r2SCAN meta-GGA predicts that an O atom (bonded to 2 Ga and 2 Zn; 3.34 Å from the defect) at an O vacancy (charge 0; the missing O was bonded to 3 Ga; nearest metals Ga at 1.6 Å, Ga at 1.7 Å, Ga at 2.3 Å, Ga at 3.2 Å and Ga at 3.3 Å) in amorphous GaZnO_x (Ga/Zn = 5/1) (remark: not checked against measurements; a learned potential made the glass; includes a lasting rearrangement of the glass; with the core hole its sign may differ) has an initial-state O 1s core-level shift (CLS) from the mean O binding energy in the defect-free film of 0.20 eV and an initial-state O 1s core-level shift (CLS) from the same atom's binding energy in the pristine structure of -0.20 eV. r2SCAN meta-GGA gives an O atom (bonded to 2 Ga and 1 Zn; 3.07 Å from the defect) at an O vacancy holding one H (charge +1; as H on metal; the missing O was bonded to 2 Ga and 1 Zn; nearest metals Ga at 1.8 Å, Ga at 2.7 Å, Zn at 3.0 Å, Zn at 3.5 Å and Ga at 3.6 Å) in amorphous Ga-Zn oxide (Ga:Zn = 1:1) (remark: not checked against measurements; a learned potential made the glass; without the cell's charged background, about 0.2 eV higher per unit of positive charge; with the core hole its sign may differ) an initial-state O 1s core-level shift (CLS) from the mean O binding energy in the defect-free film of 0.76 eV and an initial-state O 1s core-level shift (CLS) from the same atom's binding energy in the pristine structure of 0.22 eV. r2SCAN meta-GGA gives an O atom (bonded to 2 In, 1 Ga and 1 Zn; 2.40 Å from the defect) at interstitial H (charge +1; as a hydroxyl; nearest metals In at 2.7 Å, Zn at 2.7 Å, Zn at 2.8 Å, In at 2.8 Å and In at 2.9 Å) in non-crystalline In–Ga–Zn oxide with [In]:[Ga]:[Zn] = 4:1:1 (remark: not checked against measurements; a learned potential made the glass; without the cell's charged background, about 0.2 eV higher per unit of positive charge; with the core hole its sign may differ) an initial-state O 1s core-level shift (CLS) from the mean O binding energy in the defect-free film of 0.57 eV and an initial-state O 1s core-level shift (CLS) from the same atom's binding energy in the pristine structure of 0.14 eV. r2SCAN meta-GGA gives an O atom (bonded to 3 Ga; 3.49 Å from the defect) at an O vacancy (charge 0; the missing O was bonded to 3 Ga; nearest metals Ga at 1.5 Å, Ga at 1.6 Å, Ga at 2.1 Å, Ga at 3.3 Å and Ga at 3.4 Å) in amorphous InGaO_x (In/Ga = 1/5) (remark: not checked against measurements; a learned potential made the glass; with the core hole its sign may differ) an initial-state O 1s core-level shift (CLS) from the mean O binding energy in the defect-free film of 0.18 eV and an initial-state O 1s core-level shift (CLS) from the same atom's binding energy in the pristine structure of 0.07 eV.